DFT results

compound	functional	remark	result
GdSi on BeTe(110)	DFT-r2SCAN	-	interfacial energy -0.714 J/m^2
cubic KBr(100) on top of monoclinic Y2SiO5(10-1)	r2SCAN+rVV10 with HSE06 band edges	-	valence-band edge of the film above that of the substrate 0.306 eV; conduction-band edge of the film above that of the substrate -0.738 eV
rhombohedral PdCoO2(01-12) grown on hexagonal HfB2(10-11)	r2SCAN+rVV10	-	work of interfacial separation 2.85 J/m^2; d_min (film–substrate) 1.47 Å; ΔΦ (film relative to the substrate) 0.630 eV
cubic BaO(100) grown on orthorhombic AlInN2(010) [wurtzite (10-10)], coincidence cell 2	r2SCAN+rVV10	-	work of interfacial separation 1.08 J/m^2; d_min (film–substrate) 2.17 Å; interface dipole barrier -2.51 eV
amorphous Ta0.9Zr0.1O1.49N0.64/4H-SiC	r2SCAN with hybrid band edges	a learned potential made the glass	hole injection barrier 0.985 eV
In0.4375Ga0.5625As0.625P0.375/In0.5Al0.375Ga0.125P, coherently strained to (001)-oriented GaAs	HSE06+SOC	-	conduction-band edge of the second layer above that of the first layer 0.384 eV; valence-band edge of the first layer above that of the second layer 0.616 eV; theoretical energy gap of the first layer 1.20 eV; theoretical energy gap of the second layer 2.20 eV
hexagonal InN(10-10) on top of NaCl-type NdN(100)	r2SCAN+rVV10 with HSE06 band edges	4f levels left out	valence-band edge of the film above that of the substrate -0.788 eV; conduction-band edge of the film above that of the substrate -0.599 eV
amorphous Al2Zr2O7/4H-SiC	r2SCAN with hybrid band edges	a learned potential made the glass	hole injection barrier 2.51 eV
orthorhombic CaCl2(100) on top of tetragonal AuI(001)	r2SCAN+rVV10 with HSE06 band edges	-	valence-band edge of the film above that of the substrate -3.44 eV; conduction-band edge of the film above that of the substrate 1.51 eV
cubic BaSe(100) on top of orthorhombic antiperovskite Ba3GeO(010)	r2SCAN+rVV10 with HSE06 band edges	-	valence-band edge of the film above that of the substrate -2.69 eV; conduction-band edge of the film above that of the substrate -0.606 eV
P-31m Ta2N(10-10) on Fm-3m CdF2(110)	r2SCAN+rVV10 with HSE06 band edges	this method failed a lab check: a barrier's change between two metals on one substrate	n-type SBH 0.0671 eV; p-type SBH 5.16 eV
body-centered cubic Ta(110) grown on cubic TaC(100)	r2SCAN+rVV10	-	work of interfacial separation 4.42 J/m^2; d_min (film–substrate) 2.18 Å; ΔΦ (film relative to the substrate) 1.36 eV